DFT results

[MACE-MPA-0 (machine-learned potential)] In1 Pd7 (I4/mmm, #139), -1.5% uniaxial strain along [001]: strain energy = 0.614 meV/atom, uniaxial stress (tension positive) = -0.787 GPa
[LDA] F6 Mg2 Sn1 (P-62m, #189), +1% uniaxial strain along [0001]: strain energy = 0.289 meV/atom, uniaxial stress (tension positive) = 0.873 GPa
[r2SCAN] Al1 Fe1 H6 Na1 (P312, #149), -0.75% biaxial strain in the (0001) plane: strain energy = 0.653 meV/atom, mean in-plane stress (negative in compression) = -1.415 GPa
[MACE-MPA-0 (machine-learned potential)] Co1 Pd3 (P6_3/mmc, #194), -0.75% biaxial strain in the (0001) plane: strain energy = 1.540 meV/atom, mean in-plane stress (negative in compression) = -2.298 GPa
[r2SCAN] α2-trititanium aluminide, +2.4% biaxial strain in the (10-10) plane, other dimensions held: strain energy = 16.18 meV/atom, mean in-plane stress (negative in compression) = 6.247 GPa
[PET-OMat-S (machine-learned potential)] In3 Pu1 (P4/mmm, #123), +2.4% biaxial strain in the (001) plane (remark: not the ground state): strain energy = 6.917 meV/atom, mean in-plane stress (negative in compression) = 1.751 GPa
[MACE-MPA-0 (machine-learned potential)] La3In2Ga (P-3m1), -0.8% biaxial strain in the (11-20) plane: strain energy = 1.046 meV/atom, mean in-plane stress (negative in compression) = -0.720 GPa
[optB88-vdW] L12 TiPd3 (Pm-3m, #221), -2.4% biaxial strain in the (111) plane: strain energy = 21.67 meV/atom, mean in-plane stress (negative in compression) = -10.22 GPa
[SevenNet-0 (machine-learned potential)] Ca6In2O (Fm-3m), +2% biaxial strain in the (110) plane: strain energy = 4.109 meV/atom, mean in-plane stress (negative in compression) = 1.133 GPa
[PBEsol+U] cesium uranate (Cs2UO4) (Cmmm, #65), +3% uniaxial strain along [100], other dimensions held: strain energy = 2.578 meV/atom, uniaxial stress (tension positive) = 1.029 GPa
[PET-OMat-S (machine-learned potential)] Cl4 Cs1 K2 Tl1 (P2/m, #10), +1.5% biaxial strain in the (010) plane, other dimensions held: strain energy = 1.716 meV/atom, mean in-plane stress (negative in compression) = 0.500 GPa
[PET-OMAD-S (machine-learned potential)] orthorhombic strontium molybdate(IV), -1.6% biaxial strain in the (001) plane: strain energy = 4.590 meV/atom, mean in-plane stress (negative in compression) = -3.920 GPa